DFT results

According to r2SCAN+rVV10, the (310) Ag2HgSI2 surface in Cmc2_1 has an ionization energy of 6.14 eV.

According to r2SCAN, the (001) vanadia surface in P4/nmm has an ionization energy of 8.26 eV.

At the r2SCAN level, the (110) beta-bismuth tetratitanate surface shows an ionization energy of 6.38 eV.

According to PBEsol, the (10-14) alpha-lithium metaaluminate surface has an ionization energy of 5.99 eV.

At the r2SCAN level, the (110) Be26PdS27 surface in F-43m shows an ionization energy of 6.30 eV.

According to r2SCAN, the (001) alpha-lithium metaborate surface has an ionization energy of 6.61 eV.

According to r2SCAN+rVV10, the (110) Mg5Sn3P6Te2 surface in I-43m has an ionization energy of 5.24 eV.

According to r2SCAN+rVV10, the (0001) surface of PdMo13S26 in P-3 has an ionization energy of 5.54 eV.

At the r2SCAN+rVV10 level, the (100) Ba2CuO3 surface in Immm shows an ionization energy of 2.03 eV.

At the r2SCAN level, the (10-10) Mg2Be3(PO4)3(OH)·6H2O surface in P6_3 shows an ionization energy of 5.90 eV.

At the r2SCAN level, the (0001) rubidium beryllium borate fluoride surface in R32 shows an ionization energy of 5.81 eV.

According to r2SCAN+U+rVV10, the (010) copper(I) perrhenate surface in Pbcn has an ionization energy of 5.81 eV.

According to r2SCAN, the (010) Be11CrSe12 surface in Fdd2 has an ionization energy of 5.68 eV.

According to r2SCAN+rVV10, the (101) SnGe2F8 surface in P2_1/c has an ionization energy of 7.69 eV.

According to r2SCAN, the (510) InAl4P5 surface in Cmc2_1 has an ionization energy of 5.80 eV.

According to r2SCAN, the (110) MnAl2O5 surface in Cmcm has an ionization energy of 6.87 eV.

According to r2SCAN, the (001) surface of Sr2Si3O8 in P21/c has an ionization energy of 4.96 eV.

At the r2SCAN level, the (10-14) MgCdO2 surface in R-3m shows an ionization energy of 5.13 eV.

According to r2SCAN, the (110) Cs2RbYH5F surface in I4mm has an ionization energy of 3.87 eV.

At the r2SCAN level, the (510) Pb3Hf2O10 surface in Pbcn shows an ionization energy of 7.24 eV.

According to r2SCAN+rVV10, the (110) chalcopyrite lithium indium ditelluride surface has an ionization energy of 5.85 eV.

According to r2SCAN, the (001) zinc selenite surface in Pnma has an ionization energy of 6.87 eV.

According to r2SCAN, the (0001) Ca2PI surface in R-3m has an ionization energy of 5.17 eV.

According to r2SCAN+rVV10, the (0001) surface of WBSe3 in P-3m1 has an ionization energy of 5.12 eV.

At the r2SCAN level, the (100) NaSrSnSe surface in F-43m shows an ionization energy of 3.47 eV.

According to r2SCAN, the (001) surface of YWSbO6 in P2/c has an ionization energy of 7.51 eV.

At the r2SCAN+rVV10 level, the (112) BaLa2CdSe5 surface in I4/mcm shows an ionization energy of 5.52 eV.

According to r2SCAN+rVV10, the (11-20) boron nitride surface in R3m has an ionization energy of 6.89 eV.

At the r2SCAN+rVV10 level, the (01-18) Ca3Al2As2Se2 surface in R-3m shows an ionization energy of 3.92 eV.

At the r2SCAN level, the (110) pyrochlore Ca2Ru2O7 surface shows an ionization energy of 5.14 eV.

At the r2SCAN level, the (111) β-dirubidium oxalate surface shows an ionization energy of 4.91 eV.

According to r2SCAN, the (001) silicon diarsenide surface in Pnma has an ionization energy of 5.52 eV.